Calculated properties

| Compound | Symmetry | Case | Functional | Remark | Surface energy γ [J/m2] |
|---|---|---|---|---|---|
| monoclinic Rb1 Sb2 | #12 | (110) facet, 15.9 Å thick layer | LDA | doubtful: it includes the strain energy of another functional's geometry | 0.55 |
| Cu2GeS3 | Cmc21 | (010) surface, 9.6 Å film | r²SCAN | - | 0.38 |
| tetragonal In2 Pd1 | #140 | (100) facet, 13.1 Å thick layer | GGA-PBEsol | - | 1.00 |
| monoclinic F2 O3 Sr4 | #12 | (010) facet, 7.2 Å thick layer | r²SCAN | - | 1.02 |